First-principles data

[Zr(O2)(OH)3(H2O)]⁻(aq), roughly trigonal prismatic, singlet, ligand bound by 2 O; ligand, in any protonation state: peroxide; B3LYP-D4/C-PCM with 12 explicit outer waters; Zr–O(ligand) distance (mean) 2.070 angstrom; mean bond length ⟨Zr–OH⟩ 2.079 angstrom; average zirconium–water bond length 2.284 angstrom; H-bond count with outer waters (solute as donor) 4; number of hydrogen bonds accepted from outer-sphere water molecules 8